According to r²SCAN+rVV10, CsK₂Au₃Sb₂ (R3̄m) has a net magnetization of 0.00 μB per atom. According to r²SCAN, SrCo2GeN (Cmcm) has a net magnetization of 0.00 μB per atom. According to r²SCAN+U, CuMg₂IrO₆ (P2₁/c) has a net magnetization of 0.00 μB per atom. At the r²SCAN level, RhSn4 (I41/acd) shows a net magnetization of 0.00 μB per atom. At the r²SCAN level, CaV₃O₈ (Cm) (remark: the magnetic order is undecided) shows a net magnetization of 0.08 μB per atom. According to r²SCAN, Sr₂Co₄GaSi₃ (P4mm) (remark: the magnetic order is undecided) has a net magnetization of 0.00 μB per atom. At the r²SCAN level, Gd12Co6Pb (Im-3) shows a net magnetization of 4.46 μB per atom. At the r²SCAN level, Ce2Mn3Cu9As7 (P-6) shows a net magnetization of 0.00 μB per atom. At the r²SCAN+U level, Li3CrO4 (P212121) shows a net magnetization of 0.12 μB per atom. According to r²SCAN+rVV10, SrPd2Ge2 (I4/mmm) has a net magnetization of 0.00 μB per atom. At the r²SCAN level, Ba₂ZnSi₂O₇ (C2/c) shows a net magnetization of 0.00 μB per atom. According to r²SCAN, ZrCrSi (Pnma) has a net magnetization of 0.00 μB per atom. At the r²SCAN+rVV10 level, In₂AlSb₃ (I4̄m2) shows a net magnetization of 0.00 μB per atom. According to r²SCAN, LiBaBO3 (P21/c) has a net magnetization of 0.00 μB per atom. At the r²SCAN level, Ni₅Si₂ (Cccm) shows a net magnetization of 0.00 μB per atom. According to r²SCAN, Ca₂IrIn₈ (P4/mmm) has a net magnetization of 0.00 μB per atom. According to r²SCAN, Sc₆Te₂Se (P6̄2m) has a net magnetization of 0.00 μB per atom. At the r²SCAN level, half-Heusler LiCaP (F4̄3m) shows a net magnetization of 0.00 μB per atom. According to r²SCAN, Cu4ZnAl (C2/m) has a net magnetization of 0.00 μB per atom. According to r²SCAN, TcNi (P4/mmm) has a net magnetization of 0.28 μB per atom. According to r²SCAN, ZrFe6Ge6 (P6/mmm) has a net magnetization of 0.00 μB per atom. According to r²SCAN, Heusler LiNi2Ge (Fm-3m) (remark: the magnetic order is undecided) has a net magnetization of 0.06 μB per atom. At the r²SCAN level, La₁₁V₄O₂₆ (P1̄) (remark: the magnetic order is undecided) shows a net magnetization of 0.02 μB per atom. At the r²SCAN+rVV10 level, SrSiN₂ (P2₁/c) shows a net magnetization of 0.00 μB per atom.